With HSE03, we obtain for Sr2RuAgN in P4/mmm a theoretical bandgap of 0.00 eV.
With r2SCAN+D3(BJ), we obtain for BaZrP₂O₈ in No. 164 a heat of formation of -3.10 eV per atom.
With TM, we obtain for LaCuSi in No. 194 (uniaxial [112̄0] strain of -4.5%, laterally clamped) a theoretical bandgap of 0.00 eV.
With DFT-r2SCAN, we obtain for Sc3Pt2Al in Immm (-2% biaxial strain in the (001) plane) a lowest optical-branch frequency at the BZ center (negative for an imaginary mode) of 62.95 cm⁻¹.
With DFT-r2SCAN, we obtain for CdSe in Fm-3m (+1.2% biaxial strain in the (110) plane) a ρ of 6.822 g/cc, a mean distance to the closest neighbouring atom of 2.846 Å, a d_min(Cd–first shell) of 2.846 Å, a d_max from Cd to its first coordination shell of 2.877 Å and a strain along the (110) plane normal of -0.997 %. As measured, unstrained CdSe (cadmoselite, P63mc) has a density of 5.6738 g/cm³ (X-ray density).
With DFT-r2SCAN, we obtain for Ga₃AlP₂Sb₂ in No. 156 (uniaxially strained by +2% along [112̄0]) a theoretical bandgap of 0.00 eV.
With SevenNet-0 (machine-learned potential), we obtain for Cd3Se2Te in P3m1 (+3% biaxial strain in the (0001) plane) an E_strained − E_unstrained of 9.525 meV per atom and an avg. in-plane stress (+ = tension) of 1.591 GPa.
Calculations on CrFe₂ZnN in No. 123 with MACE-MPA-0 (machine-learned potential) yield a c44 of 68.25 GPa, a Hill-averaged Poisson ratio of 0.272, a longitudinal sound velocity v_l (polycrystalline) of 5.829 km s⁻¹, an aggregate shear-wave velocity V_S of 3.263 km s⁻¹ and a Debye characteristic temperature from elastic data of 485.9 K.
With HSE06+BSE, we obtain for RbCsMgBrCl₃ in No. 107 a binding energy E_b of the lowest-energy direct exciton of 0.915 eV, an E_opt (first bright exciton) of 4.947 eV and a n at 589 nm including e–h interaction of 1.814.
With r2SCAN+D3(BJ), we obtain for InGa₂TeSe₂ in No. 156 ((0001) biaxial strain, ε_∥ = +3.6%, ε_⊥ = 0) a lowest optical-branch frequency at the BZ center (negative for an imaginary mode) of 12.57 cm⁻¹.
Calculations on InGaAl₂P₄ in No. 111 with SCAN0 yield a theoretical direct band gap of 3.139 eV.
Calculations on MnNi₂ in No. 227 with DFT (LDA) (remark: not the ground state) yield a magnetic moment per atom of 1.54 Bohr magnetons per atom.
With DFT-r2SCAN, we obtain for Rh₃PtB₄ in No. 21 (remark: doubtful: the cell and its end members may not have kept one structure) a ΔE_mix vs. I4/mmm PtB and I4/mmm RhB of 27.51 meV per atom.
Calculations on Cd₄SnSe₅ in No. 139 with DFT-PBEsol yield a c33 of 121.9 GPa, a c44 of 24.78 GPa, a Hill-averaged Poisson ratio of 0.319, a longitudinal sound velocity v_l (polycrystalline) of 3.860 km s⁻¹, an aggregate shear-wave velocity V_S of 1.989 km s⁻¹ and a Debye characteristic temperature from elastic data of 233.1 K.
Calculations on zinc-blende InP in F-43m (+3.6% shear strain between [110] and [001]) with DFT (LDA) yield an E_strained − E_unstrained of 4.552 meV per atom and a tangential stress of 1.625 GPa.
With GFN1-xTB (tight binding), we obtain for InAlPAs in No. 156 (external pressure of 1 GPa) a V/N of 23.4 Å³ per atom.